First-principles data

Compound  Symmetry  System  Method  Remark  Result
neutral Ta atom interacting with a neutral Tl atom in vacuum  -  lowest potential curve found, separated-atom asymptote set to zero  scalar-relativistic ωB97M-V  not checked against measurements; lacks spin-orbit coupling, which matters here  interaction energy at a separation of 2 Å 4.902 eV; interaction energy at a separation of 2.2 Å 1.439 eV; interaction energy at a separation of 2.4 Å -0.339 eV; interaction energy at a separation of 2.6 Å -1.069 eV
α-quartz SiO2  P3221  N on O's site next to S on O's site, charge 0, C1 symmetry, atom: the defect's N, with 2 Si as neighbours  r²SCAN  -  highest local vibrational mode (LVM) frequency with only this atom allowed to move 1009 cm-1; middle principal Einstein frequency of the atom with the rest of the lattice held fixed 464 cm-1; lowest principal Einstein frequency of the atom with the rest of the lattice held fixed 321 cm-1
cubic indium sesquioxide  -  nitrogen-for-oxygen substitution paired with a germanium-for-indium substitution, net charge +1, electron spin 1/2, host In site with 6 bonds to O averaging 2.18 Å, symmetry close to C1  r2SCAN on HSE06 geometries  this charge is never the stable one  total spin-up minus spin-down population of the Ge atoms -0.01 electrons; total spin-up minus spin-down population of the In atoms 0.00 electrons; total spin-up minus spin-down population of the N atoms 0.81 electrons; total spin-up minus spin-down population of the O atoms 0.21 electrons
IrAl  Pm-3m, #221  freestanding 0.45-nm-thick (100)-oriented thin film, 3-atomic-layer slab with two Al-terminated surfaces  r²SCAN  this method missed its lab check on elements' work functions  work function 4.41 eV
atomic O adsorbed on Ru(0001) precovered with 5.9 C2H5 per nm²  -  1.02 nm² cell  optB88-vdW//rev-vdW-DF2  the same calculation in rev-vdW-DF2 missed its lab check on clean surfaces  ΔEf [H2O(g)/H2(g) reference] -0.53 eV; weakening of adsorption relative to the clean surface (positive if weaker) 0.16 eV
BF3 on a free-standing MoS2 monolayer  -  non-dissociative adsorption, θ = 0.72 nm⁻²  rev-vdW-DF2//r2SCAN+rVV10  not checked against measurements  adsorbate binding energy Eb (more negative = stronger binding) -0.21 eV
the gas-phase dissociative ionization e⁻ + TiFCl2 → TiFCl⁺ + Cl + 2 e⁻  -  -  B2GP-PLYP-D3(BJ)//ωB97X-D3(BJ)  not checked against measurements  thermochemical reaction threshold ΔE(0 K) 12.64 eV
V_O+2H complex in a-InGaO (In:Ga = 2:1)  -  -  HSE06 (relaxed in HSE06)  a learned potential made the glass; not checked against measurements; only 4 of 8 sites gave a value  site-to-site standard deviation of the H incorporation energy into the vacancy from H2 gas, per H, q = 0 (empty) and q = 0 (filled), EF at the CBM 0.20 eV
Ti2N (dititanium nitride)  P4_2/mnm, #136  germanium diffusion via vacancies, substitutional on the Ti site, paired with V_Ti  r²SCAN  -  μ(Ge) at the transition state 0.0 Bohr magnetons; defect relaxation volume in the saddle-point configuration 0.8 Å^3; shortest Ge–N separation in the transition-state geometry 2.02 angstrom; shortest Ge–Ti separation in the transition-state geometry 2.58 angstrom
Si–N bond-breaking reaction of Si(NH2)2F-NHSiH3 (a cluster representing silicon nitride) with HF and H3PO4 in water  -  associative mechanism, 3 additional explicit waters, preformed etchant complex at 1 mol/L  ωB97M-V/SMD//B3LYP-D4  this method missed its lab check  electronic energy of the third intermediate (an adduct) with respect to the isolated reactants -171.9 kJ mol⁻¹; electronic energy of the fourth transition state relative to the separated reactants (2 H transfers) -151.7 kJ/mol; electronic energy of INT4 (adduct) relative to the separated reactants -222.6 kJ mol⁻¹; electronic energy of the fifth transition state (Si–N bond breaking) relative to the isolated reactants -170.3 kJ mol⁻¹; electronic energy of the product complex relative to the isolated reactants -189.8 kJ mol⁻¹
aluminum-doped tetragonal ZrO2 (P42/nmc), 6.25% of cation sites, with O vacancies on 1.56% (compensating) plus 1.56% (uncompensated) of O sites  -  unstressed, disorder represented by a single Zr30Al2O62 quasirandom cell  r²SCAN  not checked against measurements  direction-averaged optical permittivity 5.16
reaction RhCp(CO)2* → Rh(CO)2* + (Cp)* on Rh(111) precovered with 3.8 NH per nm²  -  in-plane cell area 1.57 nm²  harmonic transition-state theory on RPBE//rev-vdW-DF2  DFT didn't follow the whole path; may be too fast, as any rise to the separated fragments isn't counted  log10 of the forward rate constant in s⁻¹ at 200 °C 3.0; log10 of the forward rate constant in s⁻¹ at 300 °C 4.7; log10 of the forward rate constant in s⁻¹ at 400 °C 5.9; log10 of the reactive uptake coefficient at 300 °C, excluding site blocking by the layer -5.7
O-vacancy defect near the interface of an amorphous HfO2 film on amorphous SiO2  -  0.3 Å into the a-HfO2 from interface 1  r²SCAN  one site in one model; a lower structure may be missing; the same calculation in HSE06 missed its lab check  trap energy ET − EV for the +2/0 transition, with respect to the a-HfO2 valence band 2.38 eV
c-Ge (Fd-3m) containing 1.4×10²¹ Tl atoms per cm³ on lattice sites (3.12 at.%)  -  neutral dopants in a periodic supercell, undoped r2SCAN lattice parameters, without SOC, CBM taken at L  r²SCAN  not checked against measurements  Γ-valley offset from the conduction band edge in the undoped material -0.062 eV; shift of the Γ-point conduction band valley relative to EC after doping -0.007 eV; Ec(0.81 ΓX) − E_CBM in the undoped host 0.346 eV; energy shift upon doping of the conduction valley at 0.81 of the Γ–X distance, measured from the band edge -0.001 eV
a-TiO2 (4.1 OH/nm²)  -  tetrakis(dimethylamido)hafnium adsorbed, A = 1.46 nm² per cell  r2SCAN+rVV10  not checked against measurements; one patch of a glass that a learned potential made  energy of molecular adsorption, with negative values meaning bound -2.51 eV
gaseous Hf(OMe)3(SH)  -  -  PBE0-D3(BJ)  -  Hf-O bond distance, center to ligand 1.902 angstrom; Hf-S bond distance, center to ligand 2.470 angstrom; IAO partial charge of the central Hf atom 1.47 e; Bader charge of the central Hf atom 2.58 e